Simulation summary

compound & system & method & remark & bond length Al-O [Å] & bond length Al-C [Å] & shortest bond length Al-O (to the surface) [Å] & longest bond length Al-O (to the surface) [Å] & height above the adsorbate-free surface's top heavy atom [Å] \\
\hline
amorphous InGaZnO$_{4}$ surface at a coverage of 6.9 OH per nm² & Al atom (in C2H6AlO; bonded to O and C, and to 2 O of the surface) of the adsorbed product of the step O-AlEt2* + H2O → O-AlEt(OH)* + C2H6 (earlier: AlEt3 monomer binds at O-H and loses Et as C2H6), coverage 0.86 per nm² & r2SCAN+rVV10 & one small patch, and a learned potential made the glass; the surface is metastable, as it has a lower form; the product may have lower forms & 1.74 & 1.96 & 1.81 & 1.83 & 0.3 \\